Calculated properties

Calculations on As1 Lu2 Te1 (space group R-3m, No. 166) with r2SCAN yield a density of 9.15 g/cm³, an energy above competing phases of 26 meV/atom, a cohesive energy of 5.01 eV/atom and a states at Fermi level of 0.35 per eV per atom.